r2SCAN+rVV10 run on tetragonal HgSnPo (space group P4/nmm) finished: calculated band gap with SOC = 0.00 eV